First-principles data

Formula & Space group & Theory & Result \\
\hline
Rb$_{4}$Hf$_{3}$S$_{14}$ & C2/c & r2SCAN+rVV10 & per-atom electron population of the occupied Rb(4p) states 6.0; Rb 4p-band center vs. VBM (occupied states) -10.31 eV; per-atom electron population of the occupied Hf(5d) states 2.8; per-atom electron population of the occupied S(3p) states 4.5; S 3p-band center vs. VBM (occupied states) -2.68 eV \\
ScSnTe & P4/nmm & r2SCAN+rVV10 & volume-normalised absorption cross-section of a small spherical particle in water over 400–700 nm 12 μm²/μm³; volume-normalised absorption cross-section of a small spherical particle in water over 700–1350 nm 7.0 μm²/μm³ \\
CsHf2(AsO4)3 & R-3c & HSE & calculated band gap 6.48 eV \\
Pd$_{2}$Pt$_{5}$Bi & Pbam & r²SCAN & mean Bader charge on palladium atoms 0.05 e; mean Bader charge on platinum atoms -0.21 e; mean Bader charge on bismuth atoms 0.96 e \\
Sc$_{2}$Mn$_{4}$Ni$_{3}$C$_{3}$ & C2/c & r²SCAN & Sc-site V$_{zz}$ 1.71 ×10²¹ V/m²; η of the EFG at Sc 0.88; magnitude of the Sc quadrupole coupling constant 9.10 MHz; max. NQR freq. (Sc) 1.79 MHz \\
VF3·2H2O & P21/c & r2SCAN+U+rVV10 & electron effective mass along [101] 13 m0 \\
C$_{17}$H$_{13}$BF$_{2}$N$_{2}$O & P$\bar{1}$ & r2SCAN+rVV10 shifted to the HSE06 gap & long-wavelength index of refraction 1.97; ε$_{∞}$ 3.86; RI at 589 nm 2.26; birefringence in the long-wavelength limit 0.863; Δn(589 nm) 1.463; photon energy at which the direct absorption coefficient reaches 1 μm⁻¹ 2.51 eV \\
SrIr$_{4}$In$_{8}$ & I4/mmm & r²SCAN & Sr-site V$_{zz}$ 3.50 ×10²¹ V/m²; η of the EFG at Sr 0.00; magnitude of the Sr quadrupole coupling constant 25.8 MHz; max. NQR freq. (Sr) 4.31 MHz \\
ZrRh5P & P4/mmm & r²SCAN & d$_{NN}$(Rh–P) 2.38 Å; d$_{NN}$(Zr–Rh) 2.76 Å \\
lanthanum(III) telluride & I$\bar{4}$2d & r2SCAN+rVV10 & d$_{NN}$(La–Te) 3.22 Å \\
NaPuSnBr$_{6}$ & P$\bar{3}$1c & r2SCAN+rVV10 & d$_{NN}$(Pu–Br) 2.87 Å; d$_{NN}$(Na–Br) 2.91 Å; d$_{NN}$(Sn–Br) 2.97 Å \\
NiPtGa$_{6}$ & C2/m & r²SCAN & mean Bader charge on nickel atoms -0.56 e; mean Bader charge on platinum atoms -1.27 e; mean Bader charge on gallium atoms 0.31 e \\